crystal, space group, method, result
orthorhombic NiPd4Au, "Pmmm, No. 47", DFT-r2SCAN, average QTAIM charge of Ni 0.40 e; average QTAIM charge of Pd -0.07 e; average QTAIM charge of Au -0.13 e
BaCe2CuSe5, I4/mcm, r2SCAN+rVV10, average QTAIM charge of Ba 1.48 e; average QTAIM charge of Ce 1.78 e; average QTAIM charge of Cu 0.43 e; average QTAIM charge of Se -1.10 e
Li2MnVSe4, P2/m, DFT-r2SCAN, average QTAIM charge of Li 0.90 e; average QTAIM charge of Mn 1.21 e; average QTAIM charge of V 1.44 e; average QTAIM charge of Se -1.11 e
monoclinic BaTaNiS3, "P21/m, No. 11", DFT-r2SCAN, average QTAIM charge of Ba 1.42 e; average QTAIM charge of Ni 0.29 e; average QTAIM charge of Ta 1.83 e; average QTAIM charge of S -1.18 e
C16H28CoN2O8, P-1, r2SCAN+rVV10, average QTAIM charge of N -1.08 e; average QTAIM charge of H 0.05 e; average QTAIM charge of Co 1.33 e; average QTAIM charge of C 0.56 e; average QTAIM charge of O -1.20 e
tetragonal CoNi12Sb3, "P4/mmm, No. 123", DFT-r2SCAN, average QTAIM charge of Co 0.26 e; average QTAIM charge of Ni -0.10 e; average QTAIM charge of Sb 0.32 e
tetragonal NiPt6Ga, "P4/mmm, No. 123", DFT-r2SCAN, average QTAIM charge of Ni 0.62 e; average QTAIM charge of Pt -0.27 e; average QTAIM charge of Ga 1.01 e
orthorhombic CaMg14Bi, "Amm2, No. 38", DFT-r2SCAN, average QTAIM charge of Mg 0.08 e
double perovskite Ca2FeMoO6, -, r2SCAN+U, average QTAIM charge of Ca 1.61 e; average QTAIM charge of Fe 1.91 e; average QTAIM charge of Mo 2.65 e; average QTAIM charge of O -1.30 e
NaTlIrF6, P-31c, DFT-r2SCAN, average QTAIM charge of Na 0.91 e; average QTAIM charge of Tl 0.94 e; average QTAIM charge of Ir 2.15 e; average QTAIM charge of F -0.67 e
Cs2AgU3S8, Cm, r2SCAN+rVV10, average QTAIM charge of Cs 0.84 e; average QTAIM charge of Ag 0.49 e; average QTAIM charge of U 2.14 e; average QTAIM charge of S -1.07 e
Na8BaSr3, P3m1, DFT-r2SCAN, average QTAIM charge of Na 0.40 e; average QTAIM charge of Sr -1.18 e
monoclinic LiAgCoF6, "C2/c, No. 15", r2SCAN+U, average QTAIM charge of Li 0.92 e; average QTAIM charge of Ag 1.33 e; average QTAIM charge of Co 1.98 e; average QTAIM charge of F -0.71 e
Mg14CoBi, P-6m2, DFT-r2SCAN, average QTAIM charge of Co -3.84 e; average QTAIM charge of Bi -2.51 e
orthorhombic CePt, "Cmcm, No. 63", DFT-r2SCAN, average QTAIM charge of Ce 1.49 e; average QTAIM charge of Pt -1.49 e
monoclinic NaPu5Br12, "C2/m, No. 12", r2SCAN+rVV10, average QTAIM charge of Na 0.88 e; average QTAIM charge of Pu 1.59 e; average QTAIM charge of Br -0.74 e
Li4UTi3S8, R-3m, DFT-r2SCAN, average QTAIM charge of Li 0.91 e; average QTAIM charge of U 2.02 e; average QTAIM charge of Ti 1.65 e; average QTAIM charge of S -1.32 e
triclinic C10H10OS, "P-1, No. 2", r2SCAN+rVV10, average QTAIM charge of C 0.05 e; average QTAIM charge of H 0.06 e
rhombohedral Na4UZr3Te8, "R-3m, No. 166", r2SCAN+rVV10, average QTAIM charge of Na 0.85 e; average QTAIM charge of U 1.63 e; average QTAIM charge of Zr 1.64 e; average QTAIM charge of Te -1.24 e
full-Heusler Rh2NiSn, -, DFT-r2SCAN, average QTAIM charge of Rh -0.55 e; average QTAIM charge of Ni 0.28 e; average QTAIM charge of Sn 0.81 e
Na3CeSb2Te6, C2/m, r2SCAN+rVV10, average QTAIM charge of Na 0.85 e; average QTAIM charge of Ce 1.69 e; average QTAIM charge of Sb 0.74 e; average QTAIM charge of Te -0.95 e
Ce4TiO4S4, C2/m, DFT-r2SCAN, average QTAIM charge of Ce 2.07 e; average QTAIM charge of Ti 1.95 e; average QTAIM charge of O -1.29 e; average QTAIM charge of S -1.26 e
Ca4Pd, Ibam, DFT-r2SCAN, average QTAIM charge of Ca 0.73 e
rhombohedral K3NpPu3Te8, "R-3m, No. 166", r2SCAN+rVV10, average QTAIM charge of K 0.80 e; average QTAIM charge of Np 1.73 e; average QTAIM charge of Pu 1.62 e; average QTAIM charge of Te -1.12 e